Relaxed structures from a DFT study of these cases:
- interstitial H in Ti5Si3 (P63/mcm)
- a neutral Si vacancy in Ti5Si3 (P63/mcm)
- H trapped at a vacancy of Si in Ti5Si3 (P63/mcm)
- a neutral Ti vacancy in Ti5Si3 (P63/mcm); the lowest of the inequivalent Ti sites
- H trapped at a vacancy of Ti in Ti5Si3 (P63/mcm); the lowest of the inequivalent Ti sites, H next to 5 Ti
- H migration by the interstitial mechanism in Ti5Si3 (P63/mcm)

They can include metastable forms, forms that only their symmetry keeps from distorting, and reference structures, such as a clean host or a free molecule. Many lattices were held, and may come from another functional. Learned potentials proposed many of the starting structures, and made any amorphous part.

A supercell (1 H, 54 Si and 90 Ti atoms), relaxed in r2SCAN:
145
Lattice="11.1739 -6.4512 0 0 -12.9025 0 0 0 -15.3383" pbc="T T T"
Ti 10.243 -17.741 -14.062
Si 8.91 -15.433 -14.061
Ti 6.519 -14.515 -14.061
Ti 1.864 -12.903 -14.062
Si 4.53 -12.902 -14.06
Ti 9.311 -12.903 -14.061
Ti 6.519 -11.291 -14.062
Si 1.458 -10.378 -14.063
Si 8.909 -10.374 -14.06
Si 5.187 -8.985 -14.055
Ti 2.787 -8.077 -14.061
Ti 10.242 -8.066 -14.062
Si 0.802 -6.451 -14.056
Ti 5.598 -6.452 -14.059
Si 8.258 -6.451 -14.062
Ti 2.787 -4.828 -14.061
Si 5.185 -3.921 -14.056
Si 1.459 -2.527 -14.063
Ti 3.722 -10.751 -12.783
Ti 0.003 -8.603 -12.783
Ti 7.45 -8.599 -12.783
Ti 0.002 -4.3 -12.783
Ti 7.449 -4.304 -12.783
Ti 3.723 -2.152 -12.783
Si 9.714 -16.825 -11.505
Si 5.991 -15.43 -11.507
Ti 8.38 -14.515 -11.505
Si 2.918 -12.903 -11.505
Ti 5.586 -12.903 -11.505
Si 10.367 -12.903 -11.507
Ti 0.931 -11.29 -11.503
Ti 8.381 -11.289 -11.505
Si 5.99 -10.375 -11.506
Si 2.266 -8.979 -11.502
Si 9.716 -8.979 -11.505
Ti 4.657 -8.065 -11.501
Ti 1.86 -6.451 -11.502
Si 6.643 -6.452 -11.502
Ti 9.312 -6.451 -11.504
Ti 4.657 -4.836 -11.501
Si 2.265 -3.923 -11.503
Ti 0.931 -1.611 -11.503
Ti 3.725 -10.752 -10.227
Ti 0 -8.601 -10.227
Ti 7.449 -8.602 -10.226
Ti 0 -4.302 -10.227
Ti 7.449 -4.301 -10.226
Ti 3.726 -2.151 -10.227
Ti 10.243 -17.741 -8.947
Si 8.909 -15.431 -8.949
Ti 6.518 -14.517 -8.946
Ti 1.865 -12.903 -8.947
Si 4.532 -12.902 -8.949
Ti 9.314 -12.903 -8.947
Ti 6.519 -11.29 -8.946
Si 1.459 -10.376 -8.948
Si 8.908 -10.376 -8.949
Si 5.185 -8.98 -8.947
Ti 2.793 -8.065 -8.946
Ti 10.242 -8.066 -8.946
Si 0.807 -6.451 -8.947
Ti 5.589 -6.452 -8.945
Si 8.256 -6.451 -8.948
Ti 2.794 -4.839 -8.947
Si 5.184 -3.925 -8.948
Si 1.46 -2.529 -8.948
Ti 3.725 -10.753 -7.67
Ti 0 -8.602 -7.67
Ti 7.45 -8.602 -7.67
Ti 0 -4.301 -7.67
Ti 7.449 -4.301 -7.67
Ti 3.725 -2.15 -7.67
Si 9.714 -16.825 -6.391
Si 5.991 -15.43 -6.391
Ti 8.381 -14.515 -6.393
Si 2.918 -12.903 -6.391
Ti 5.585 -12.902 -6.393
Si 10.367 -12.903 -6.391
Ti 0.932 -11.288 -6.393
Ti 8.382 -11.288 -6.393
Si 5.99 -10.374 -6.391
Si 2.266 -8.979 -6.392
Si 9.716 -8.978 -6.391
Ti 4.656 -8.064 -6.394
Ti 1.861 -6.451 -6.393
Si 6.643 -6.452 -6.392
Ti 9.31 -6.451 -6.393
Ti 4.656 -4.837 -6.394
Si 2.265 -3.923 -6.393
Ti 0.931 -1.613 -6.393
Ti 3.724 -10.752 -5.113
Ti 0.001 -8.602 -5.112
Ti 7.45 -8.601 -5.113
Ti 0.001 -4.301 -5.113
Ti 7.449 -4.301 -5.113
Ti 3.724 -2.151 -5.113
Ti 10.243 -17.741 -3.835
Si 8.91 -15.431 -3.835
Ti 6.518 -14.516 -3.836
Ti 1.864 -12.903 -3.835
Si 4.531 -12.902 -3.834
Ti 9.312 -12.903 -3.836
Ti 6.519 -11.291 -3.836
Si 1.459 -10.376 -3.833
Si 8.909 -10.375 -3.835
Si 5.185 -8.98 -3.837
Ti 2.793 -8.066 -3.837
Ti 10.242 -8.066 -3.835
Si 0.807 -6.451 -3.837
Ti 5.59 -6.452 -3.837
Si 8.257 -6.451 -3.833
Ti 2.793 -4.838 -3.837
Si 5.183 -3.924 -3.837
Si 1.46 -2.528 -3.833
Ti 3.727 -10.75 -2.556
Ti 0.001 -8.599 -2.556
Ti 7.447 -8.603 -2.557
Ti 0.001 -4.304 -2.557
Ti 7.446 -4.3 -2.557
Ti 3.728 -2.152 -2.557
Si 9.713 -16.824 -1.28
Si 5.992 -15.428 -1.276
Ti 8.381 -14.516 -1.277
Si 2.92 -12.903 -1.279
Ti 5.585 -12.902 -1.277
Si 10.365 -12.902 -1.276
Ti 0.931 -11.29 -1.278
Ti 8.381 -11.287 -1.277
Si 5.99 -10.376 -1.276
Si 2.264 -8.983 -1.283
Si 9.714 -8.98 -1.28
Ti 4.661 -8.072 -1.275
Ti 1.85 -6.45 -1.276
Si 6.649 -6.451 -1.286
Ti 9.312 -6.451 -1.278
Ti 4.662 -4.829 -1.276
Si 2.262 -3.918 -1.284
Ti 0.93 -1.611 -1.278
Ti 3.725 -10.751 0
Ti 0.001 -8.601 0
Ti 7.449 -8.6 0
H 3.723 -6.454 -0.005
Ti 0 -4.301 -0.001
Ti 7.447 -4.303 -0.001
Ti 3.725 -2.151 -0.001

A supercell (1 H, 54 Si and 90 Ti atoms), relaxed in r2SCAN:
145
Lattice="11.1739 -6.4512 0 0 -12.9025 0 0 0 -15.3383" pbc="T T T"
Ti 10.241 -17.74 -14.067
Si 8.907 -15.431 -14.059
Ti 6.515 -14.519 -14.062
Ti 1.855 -12.901 -14.069
Ti 9.314 -12.904 -14.06
Ti 6.515 -11.294 -14.06
Si 1.458 -10.37 -14.072
Si 8.906 -10.377 -14.06
Si 5.188 -8.98 -14.063
Ti 2.795 -8.065 -14.06
Ti 10.241 -8.068 -14.062
Si 0.807 -6.452 -14.06
Ti 5.591 -6.454 -14.065
Si 8.257 -6.451 -14.06
Ti 2.794 -4.842 -14.063
Si 5.186 -3.931 -14.072
Si 1.459 -2.532 -14.064
Si 4.522 -12.907 -14.042
Ti 3.726 -10.739 -12.787
Ti 0 -8.604 -12.782
Ti 7.452 -8.601 -12.783
Ti -0.001 -4.303 -12.781
Ti 7.446 -4.301 -12.783
Ti 3.732 -2.181 -12.793
Si 2.951 -12.934 -11.588
Si 9.706 -16.823 -11.505
Si 5.99 -15.431 -11.5
Ti 8.379 -14.513 -11.507
Ti 5.591 -12.899 -11.495
Si 10.368 -12.906 -11.5
Ti 0.917 -11.282 -11.539
Ti 8.384 -11.288 -11.503
Si 5.996 -10.37 -11.506
Si 2.267 -8.977 -11.504
Si 9.717 -8.977 -11.504
Ti 4.655 -8.065 -11.502
Ti 1.858 -6.454 -11.502
Si 6.642 -6.452 -11.506
Ti 9.309 -6.449 -11.504
Ti 4.656 -4.839 -11.508
Si 2.264 -3.928 -11.501
Ti 0.936 -1.619 -11.507
Ti 3.719 -15.045 -10.23
H 2.149 -11.673 -10.234
Ti 11.171 -10.753 -10.226
Ti 3.735 -10.746 -10.226
Ti 0.004 -8.61 -10.222
Ti 7.453 -8.599 -10.226
Ti 7.448 -4.303 -10.226
Si 8.904 -15.429 -8.95
Ti 2.798 -8.062 -8.953
Si 0.805 -6.45 -8.951
Si 5.181 -3.922 -8.952
Ti 10.239 -17.733 -8.944
Ti 6.514 -14.517 -8.947
Ti 1.861 -12.919 -8.915
Si 4.533 -12.902 -8.947
Ti 9.311 -12.902 -8.943
Ti 6.517 -11.289 -8.947
Si 8.907 -10.375 -8.945
Si 1.448 -10.332 -8.865
Si 5.191 -8.976 -8.945
Ti 10.243 -8.067 -8.945
Si 8.258 -6.45 -8.947
Ti 5.59 -6.449 -8.946
Ti 2.794 -4.841 -8.944
Si 1.458 -2.536 -8.946
Ti 11.152 -15.032 -7.658
Ti 3.736 -10.757 -7.664
Ti 11.171 -10.754 -7.668
Ti 7.451 -8.599 -7.667
Ti 7.447 -4.301 -7.67
Ti 3.722 -2.149 -7.669
Si 9.71 -16.824 -6.386
Si 5.989 -15.429 -6.39
Ti 8.377 -14.512 -6.391
Si 2.922 -12.905 -6.379
Ti 5.586 -12.9 -6.394
Si 10.362 -12.897 -6.378
Ti 0.928 -11.296 -6.383
Ti 8.379 -11.285 -6.389
Si 5.99 -10.37 -6.386
Si 2.256 -8.984 -6.408
Si 9.715 -8.977 -6.39
Ti 4.65 -8.064 -6.393
Ti 1.857 -6.452 -6.392
Si 6.64 -6.452 -6.39
Ti 9.307 -6.45 -6.391
Ti 4.655 -4.836 -6.394
Si 2.263 -3.924 -6.391
Ti 0.931 -1.615 -6.387
Ti 3.722 -10.747 -5.11
Ti 11.173 -10.749 -5.111
Ti -0.001 -8.6 -5.108
Ti 7.45 -8.6 -5.111
Ti 7.447 -4.301 -5.113
Ti 3.724 -2.154 -5.111
Ti 10.24 -17.741 -3.832
Si 8.907 -15.431 -3.833
Ti 6.515 -14.517 -3.833
Ti 1.861 -12.904 -3.83
Si 4.529 -12.902 -3.837
Ti 9.311 -12.902 -3.83
Ti 6.517 -11.29 -3.832
Si 1.456 -10.376 -3.833
Si 8.907 -10.375 -3.832
Si 5.184 -8.98 -3.835
Ti 2.791 -8.066 -3.837
Ti 10.241 -8.065 -3.834
Ti 5.587 -6.452 -3.835
Si 8.254 -6.451 -3.834
Si 0.805 -6.45 -3.835
Ti 2.793 -4.84 -3.835
Si 5.182 -3.925 -3.835
Si 1.459 -2.53 -3.831
Ti 3.723 -10.753 -2.557
Ti 11.172 -10.753 -2.555
Ti 0 -8.601 -2.556
Ti 7.449 -8.602 -2.556
Ti 7.447 -4.301 -2.558
Ti 3.725 -2.151 -2.557
Si 9.712 -16.825 -1.282
Si 5.99 -15.431 -1.278
Ti 8.379 -14.515 -1.276
Si 2.916 -12.904 -1.28
Ti 5.584 -12.903 -1.274
Si 10.366 -12.903 -1.278
Ti 0.929 -11.289 -1.281
Ti 8.38 -11.289 -1.276
Si 5.989 -10.374 -1.278
Si 2.265 -8.98 -1.276
Si 9.714 -8.98 -1.279
Ti 4.654 -8.065 -1.279
Ti 1.859 -6.452 -1.278
Si 6.642 -6.453 -1.281
Ti 9.31 -6.452 -1.277
Ti 4.655 -4.839 -1.281
Si 2.264 -3.924 -1.279
Ti 0.929 -1.615 -1.278
Ti 11.17 -15.052 -0.001
Ti 3.728 -10.756 -0.003
Ti 11.172 -10.754 0
Ti 7.451 -8.601 -0.001
Ti 7.451 -4.303 -0.002
Ti 3.725 -2.152 -0.005

A supercell (1 H, 54 Si and 90 Ti atoms), relaxed in r2SCAN:
145
Lattice="11.1739 -6.4512 0 0 -12.9025 0 0 0 -15.3383" pbc="T T T"
Ti 10.24 -17.738 -14.061
Si 8.906 -15.428 -14.061
Ti 6.515 -14.513 -14.062
Ti 1.859 -12.9 -14.063
Si 4.526 -12.9 -14.053
Ti 9.311 -12.9 -14.063
Ti 6.515 -11.288 -14.064
Si 1.455 -10.372 -14.063
Si 8.905 -10.373 -14.06
Si 5.184 -8.976 -14.061
Ti 2.792 -8.062 -14.063
Ti 10.238 -8.063 -14.063
Si 0.804 -6.448 -14.061
Ti 5.586 -6.448 -14.062
Si 8.253 -6.447 -14.061
Ti 2.791 -4.835 -14.061
Si 5.181 -3.921 -14.059
Si 1.457 -2.526 -14.061
Ti 7.447 -17.201 -12.782
Ti 11.171 -10.75 -12.784
Ti 3.719 -10.745 -12.789
Ti -0.001 -8.601 -12.783
Ti 7.449 -8.596 -12.783
Ti 3.72 -2.151 -12.779
Si 9.711 -16.823 -11.502
Si 5.989 -15.428 -11.504
Ti 8.38 -14.516 -11.505
Si 2.915 -12.901 -11.513
Ti 5.574 -12.896 -11.491
Si 10.363 -12.901 -11.51
Ti 0.929 -11.281 -11.502
Ti 8.378 -11.287 -11.504
Si 5.991 -10.365 -11.513
Si 2.263 -8.973 -11.503
Si 9.712 -8.978 -11.508
Ti 4.651 -8.058 -11.503
Ti 1.857 -6.449 -11.505
Si 6.64 -6.449 -11.505
Ti 9.308 -6.45 -11.503
Ti 4.653 -4.835 -11.503
Si 2.259 -3.922 -11.499
Ti 0.927 -1.613 -11.502
Ti 11.167 -15.042 -10.229
Ti 11.164 -10.756 -10.228
Ti 3.733 -10.734 -10.244
Ti 7.45 -8.599 -10.226
Ti 7.448 -4.301 -10.225
Ti 3.717 -2.147 -10.226
Ti 10.242 -17.74 -8.946
Si 8.919 -15.438 -8.948
Ti 6.546 -14.546 -8.946
Si 4.606 -12.956 -8.947
Ti 1.788 -12.933 -8.946
Ti 9.311 -12.905 -8.946
H 3.245 -11.886 -8.947
Ti 6.516 -11.281 -8.945
Si 8.902 -10.38 -8.947
Si 1.44 -10.342 -8.947
Si 5.185 -8.972 -8.948
Ti 2.795 -8.057 -8.946
Ti 10.233 -8.074 -8.946
Si 0.805 -6.448 -8.948
Ti 5.591 -6.448 -8.946
Si 8.255 -6.45 -8.947
Ti 2.793 -4.841 -8.946
Si 5.179 -3.925 -8.948
Si 1.453 -2.548 -8.948
Ti 11.166 -15.041 -7.666
Ti 11.164 -10.756 -7.667
Ti 7.45 -8.599 -7.668
Ti 7.448 -4.3 -7.67
Ti 3.716 -2.147 -7.669
Ti 3.734 -10.735 -7.65
Si 9.711 -16.822 -6.392
Si 5.988 -15.428 -6.391
Ti 8.379 -14.515 -6.393
Si 2.914 -12.901 -6.381
Ti 5.573 -12.896 -6.402
Si 10.362 -12.901 -6.384
Ti 0.928 -11.281 -6.394
Ti 8.378 -11.287 -6.391
Si 5.991 -10.365 -6.379
Si 2.263 -8.973 -6.391
Si 9.712 -8.978 -6.387
Ti 4.65 -8.058 -6.393
Ti 1.856 -6.449 -6.392
Si 6.64 -6.449 -6.39
Ti 9.308 -6.45 -6.393
Ti 4.653 -4.835 -6.393
Si 2.259 -3.922 -6.395
Ti 0.926 -1.614 -6.393
Ti 11.173 -15.052 -5.112
Ti 11.171 -10.75 -5.11
Ti 3.718 -10.745 -5.105
Ti 7.449 -8.596 -5.11
Ti 7.447 -4.298 -5.112
Ti 3.72 -2.151 -5.114
Ti 10.24 -17.738 -3.836
Si 8.906 -15.428 -3.834
Ti 6.515 -14.513 -3.834
Ti 1.859 -12.9 -3.832
Si 4.526 -12.901 -3.84
Ti 9.311 -12.9 -3.833
Ti 6.515 -11.289 -3.829
Si 1.454 -10.372 -3.832
Si 8.905 -10.373 -3.834
Si 5.183 -8.977 -3.834
Ti 2.791 -8.062 -3.833
Ti 10.238 -8.063 -3.833
Si 0.804 -6.448 -3.834
Ti 5.585 -6.448 -3.833
Si 8.253 -6.447 -3.833
Ti 2.791 -4.835 -3.836
Si 5.18 -3.921 -3.835
Si 1.456 -2.526 -3.833
Ti 3.722 -15.049 -2.557
Ti 11.171 -15.05 -2.557
Ti 3.722 -10.75 -2.553
Ti 11.17 -10.75 -2.556
Ti 7.447 -8.598 -2.556
Ti 7.445 -4.298 -2.557
Si 9.71 -16.822 -1.279
Si 5.987 -15.426 -1.278
Ti 8.377 -14.511 -1.277
Si 2.914 -12.901 -1.278
Ti 5.581 -12.899 -1.276
Si 10.365 -12.9 -1.278
Ti 0.927 -11.286 -1.277
Ti 8.378 -11.286 -1.276
Si 5.987 -10.37 -1.278
Si 2.263 -8.976 -1.279
Si 9.712 -8.976 -1.278
Ti 4.653 -8.06 -1.277
Ti 1.858 -6.448 -1.277
Si 6.64 -6.448 -1.279
Ti 9.307 -6.448 -1.277
Ti 4.653 -4.833 -1.276
Si 2.262 -3.919 -1.278
Ti 0.928 -1.61 -1.276
Ti 3.723 -15.049 0.001
Ti 11.171 -15.05 0
Ti 3.722 -10.75 -0.003
Ti 11.17 -10.749 -0.001
Ti 7.448 -8.598 0
Ti 7.445 -4.298 0

A supercell (1 H, 54 Si and 90 Ti atoms), relaxed in r2SCAN:
145
Lattice="11.1739 -6.4512 0 0 -12.9025 0 0 0 -15.3383" pbc="T T T"
Si 1.444 -10.388 -14.199
Ti 10.241 -17.743 -14.063
Si 8.908 -15.434 -14.055
Ti 6.514 -14.517 -14.06
Ti 1.851 -12.924 -14.086
Ti 9.309 -12.906 -14.061
Ti 6.514 -11.292 -14.067
Si 8.904 -10.38 -14.063
Si 5.185 -8.98 -14.054
Ti 10.237 -8.073 -14.061
Ti 2.801 -8.033 -14.07
Ti 5.589 -6.453 -14.061
Si 8.256 -6.453 -14.062
Si 0.802 -6.442 -14.065
Ti 2.794 -4.839 -14.065
Si 5.183 -3.925 -14.064
Si 1.456 -2.537 -14.059
Si 4.523 -12.9 -14.04
Ti 11.168 -10.752 -12.781
Ti 3.696 -10.733 -12.773
Ti 0.004 -8.592 -12.785
Ti 7.453 -8.601 -12.781
Ti 7.446 -4.304 -12.783
Ti 3.725 -2.157 -12.784
H 1.974 -10.237 -12.509
Si 9.713 -16.825 -11.513
Si 5.991 -15.431 -11.502
Ti 8.381 -14.516 -11.504
Si 2.926 -12.904 -11.517
Ti 5.589 -12.903 -11.496
Si 10.362 -12.901 -11.501
Ti 0.923 -11.297 -11.497
Ti 8.378 -11.288 -11.506
Si 5.99 -10.375 -11.509
Si 9.715 -8.979 -11.501
Ti 4.662 -8.067 -11.502
Si 6.642 -6.451 -11.502
Ti 9.306 -6.454 -11.507
Ti 1.851 -6.438 -11.516
Ti 4.654 -4.838 -11.506
Si 2.263 -3.918 -11.506
Ti 0.931 -1.613 -11.505
Si 2.285 -8.916 -11.379
Ti 3.725 -15.05 -10.226
Ti 11.162 -15.051 -10.227
Ti 3.75 -10.766 -10.203
Ti 7.45 -8.602 -10.226
Ti 0 -4.299 -10.225
Ti 7.451 -4.301 -10.226
Si 1.47 -10.365 -8.969
Si 5.183 -3.925 -8.952
Ti 10.25 -17.741 -8.948
Si 8.909 -15.434 -8.941
Ti 6.519 -14.52 -8.942
Ti 1.869 -12.899 -8.944
Si 4.536 -12.909 -8.935
Ti 9.313 -12.904 -8.947
Ti 6.52 -11.292 -8.945
Si 8.908 -10.376 -8.949
Si 5.193 -8.978 -8.935
Ti 10.243 -8.066 -8.946
Ti 2.809 -8.046 -8.906
Ti 5.595 -6.451 -8.944
Si 0.805 -6.448 -8.946
Si 8.26 -6.45 -8.949
Ti 2.791 -4.833 -8.946
Si 1.46 -2.525 -8.949
Ti 3.723 -10.752 -7.663
Ti 0.008 -8.605 -7.671
Ti 7.456 -8.601 -7.668
Ti -0.001 -4.298 -7.669
Ti 7.447 -4.303 -7.669
Ti 3.726 -2.155 -7.669
Si 9.714 -16.825 -6.397
Si 5.991 -15.432 -6.387
Ti 8.38 -14.516 -6.391
Si 2.921 -12.905 -6.394
Ti 5.59 -12.904 -6.389
Si 10.368 -12.903 -6.396
Ti 0.933 -11.29 -6.399
Ti 8.383 -11.288 -6.394
Si 5.992 -10.373 -6.392
Si 2.266 -8.979 -6.377
Si 9.717 -8.978 -6.388
Ti 4.657 -8.064 -6.385
Ti 1.86 -6.451 -6.388
Si 6.644 -6.452 -6.389
Ti 9.311 -6.451 -6.392
Ti 4.656 -4.839 -6.394
Si 2.265 -3.923 -6.39
Ti 0.933 -1.612 -6.393
Ti 11.169 -15.051 -5.114
Ti 3.729 -10.755 -5.114
Ti 7.451 -8.601 -5.112
Ti 0 -4.303 -5.113
Ti 7.451 -4.302 -5.113
Ti 3.725 -2.152 -5.112
Si 1.459 -10.374 -3.851
Ti 10.242 -17.741 -3.842
Si 8.908 -15.432 -3.832
Ti 6.517 -14.519 -3.832
Ti 1.864 -12.904 -3.842
Si 4.531 -12.905 -3.832
Ti 9.313 -12.904 -3.839
Ti 6.519 -11.292 -3.836
Si 8.908 -10.376 -3.837
Si 5.186 -8.982 -3.832
Ti 2.793 -8.068 -3.829
Ti 10.243 -8.065 -3.834
Si 0.806 -6.452 -3.832
Ti 5.588 -6.454 -3.835
Si 8.256 -6.451 -3.834
Ti 2.794 -4.841 -3.835
Si 5.183 -3.927 -3.838
Si 1.461 -2.53 -3.836
Ti 3.723 -10.752 -2.563
Ti 0.001 -8.604 -2.561
Ti 7.451 -8.602 -2.557
Ti -0.001 -4.3 -2.559
Ti 7.445 -4.302 -2.558
Ti 3.727 -2.156 -2.557
Si 9.71 -16.825 -1.286
Si 5.989 -15.431 -1.275
Ti 8.378 -14.514 -1.275
Si 2.919 -12.906 -1.293
Ti 5.586 -12.904 -1.274
Si 10.364 -12.901 -1.286
Ti 0.923 -11.307 -1.33
Ti 8.38 -11.289 -1.28
Si 5.991 -10.377 -1.285
Si 2.258 -8.992 -1.268
Si 9.714 -8.979 -1.279
Ti 4.653 -8.071 -1.273
Ti 1.859 -6.455 -1.277
Si 6.64 -6.454 -1.279
Ti 9.308 -6.453 -1.277
Ti 4.655 -4.839 -1.277
Si 2.264 -3.925 -1.279
Ti 0.932 -1.617 -1.276
Ti 11.162 -15.041 0
Ti 3.736 -10.761 -0.002
Ti 11.171 -10.753 -0.003
Ti 7.447 -8.604 -0.001
Ti 7.449 -4.303 -0.001
Ti 3.721 -2.147 0.001

A supercell (1 H, 53 Si and 90 Ti atoms), relaxed in r2SCAN:
144
Lattice="11.1739 -6.4512 0 0 -12.9025 0 0 0 -15.3383" pbc="T T T"
Ti 10.245 -17.744 -14.066
Si 8.907 -15.427 -14.062
Ti 6.509 -14.532 -14.063
Ti 1.853 -12.886 -14.052
Si 4.524 -12.917 -14.082
Ti 9.331 -12.902 -14.063
Ti 6.529 -11.308 -14.066
Si 1.459 -10.365 -14.058
Si 8.925 -10.376 -14.082
Si 5.192 -8.992 -14.058
Ti 2.805 -8.063 -14.061
Ti 10.234 -8.047 -14.052
Ti 5.58 -6.461 -14.061
Si 0.828 -6.44 -14.098
Si 8.247 -6.446 -14.058
Si 5.163 -3.936 -14.099
Si 1.448 -2.507 -14.056
Ti 2.79 -4.833 -13.978
Ti 3.725 -10.76 -12.785
Ti 0.001 -8.588 -12.786
Ti 7.456 -8.606 -12.785
Ti 0.005 -4.306 -12.789
Ti 7.438 -4.295 -12.786
Ti 3.727 -2.157 -12.789
Si 9.712 -16.821 -11.512
Si 5.99 -15.427 -11.501
Ti 8.378 -14.51 -11.504
Si 2.915 -12.906 -11.502
Ti 5.582 -12.903 -11.513
Si 10.366 -12.901 -11.501
Ti 0.93 -11.288 -11.506
Ti 8.384 -11.285 -11.513
Si 5.99 -10.375 -11.511
Si 2.266 -8.98 -11.509
Si 9.719 -8.977 -11.502
Ti 4.655 -8.063 -11.508
Ti 1.859 -6.452 -11.51
Si 6.644 -6.452 -11.509
Ti 9.311 -6.449 -11.506
Ti 4.658 -4.836 -11.51
Si 2.265 -3.923 -11.475
Ti 0.934 -1.617 -11.503
Ti 3.728 -15.049 -10.225
Ti 3.726 -10.754 -10.228
Ti 11.169 -10.753 -10.225
Ti 0 -8.602 -10.227
Ti 7.451 -8.603 -10.228
Ti 7.45 -4.3 -10.227
Ti 10.242 -17.739 -8.947
Si 8.909 -15.429 -8.948
Ti 6.517 -14.517 -8.945
Ti 1.864 -12.904 -8.945
Si 4.533 -12.902 -8.947
Ti 9.314 -12.902 -8.946
Ti 6.519 -11.29 -8.946
Si 1.46 -10.376 -8.948
Si 8.908 -10.376 -8.947
Si 5.185 -8.98 -8.95
Ti 2.793 -8.066 -8.948
Ti 10.243 -8.066 -8.945
Si 0.806 -6.451 -8.947
Ti 5.59 -6.452 -8.948
Si 8.256 -6.452 -8.947
Ti 2.796 -4.842 -8.947
Si 5.184 -3.923 -8.947
Si 1.461 -2.531 -8.945
Ti 7.45 -17.203 -7.67
Ti 3.728 -15.051 -7.666
Ti 3.727 -10.755 -7.668
Ti 11.171 -10.754 -7.666
Ti -0.001 -8.602 -7.67
Ti 7.451 -8.605 -7.668
Si 9.714 -16.824 -6.387
Si 5.99 -15.43 -6.39
Ti 8.379 -14.513 -6.388
Si 2.916 -12.906 -6.39
Ti 5.583 -12.905 -6.383
Si 10.368 -12.902 -6.39
Ti 0.931 -11.289 -6.391
Ti 8.384 -11.288 -6.384
Si 5.991 -10.377 -6.384
Si 2.266 -8.982 -6.394
Si 9.719 -8.978 -6.39
Ti 4.657 -8.066 -6.392
Ti 1.861 -6.454 -6.388
Si 6.645 -6.453 -6.394
Ti 9.312 -6.45 -6.391
Ti 4.659 -4.838 -6.388
Si 2.266 -3.924 -6.405
Ti 0.935 -1.619 -6.388
Ti 3.724 -10.759 -5.11
Ti 0.001 -8.597 -5.11
Ti 7.456 -8.605 -5.11
Ti 0.006 -4.303 -5.102
Ti 7.445 -4.299 -5.11
Ti 3.724 -2.156 -5.102
Ti 2.805 -4.858 -3.864
Ti 10.245 -17.745 -3.832
Si 8.908 -15.429 -3.827
Ti 6.512 -14.526 -3.827
Ti 1.855 -12.888 -3.842
Si 4.526 -12.916 -3.814
Ti 9.325 -12.903 -3.827
Ti 6.528 -11.306 -3.829
Si 1.457 -10.37 -3.834
Si 8.923 -10.377 -3.815
Si 5.191 -8.99 -3.837
Ti 2.8 -8.074 -3.848
Ti 10.235 -8.05 -3.842
Ti 5.593 -6.461 -3.848
Si 0.819 -6.448 -3.82
Si 8.253 -6.447 -3.834
Si 5.175 -3.933 -3.821
Si 1.45 -2.511 -3.836
Ti 3.722 -10.754 -2.554
Ti 0.004 -8.595 -2.555
Ti 7.453 -8.6 -2.554
Ti 7.441 -4.301 -2.555
Ti 0.06 -4.266 -2.55
Ti 3.665 -2.186 -2.55
H 2.799 -4.847 -1.957
Si 9.711 -16.819 -1.282
Si 5.946 -15.457 -1.274
Ti 8.371 -14.499 -1.276
Si 2.918 -12.911 -1.277
Ti 5.579 -12.916 -1.28
Si 10.413 -12.877 -1.274
Ti 0.933 -11.285 -1.277
Ti 8.396 -11.29 -1.28
Si 5.998 -10.388 -1.278
Si 2.268 -8.964 -1.28
Si 9.723 -8.982 -1.277
Ti 4.672 -8.091 -1.279
Ti 9.307 -6.45 -1.277
Ti 1.93 -6.412 -1.3
Si 6.629 -6.446 -1.28
Ti 4.589 -4.878 -1.3
Ti 0.887 -1.537 -1.271
Ti 3.722 -10.754 -0.003
Ti 0.001 -8.597 0
Ti 7.452 -8.6 -0.003
Ti 0.063 -4.262 -0.004
Ti 7.445 -4.299 0
Ti 3.66 -2.186 -0.004
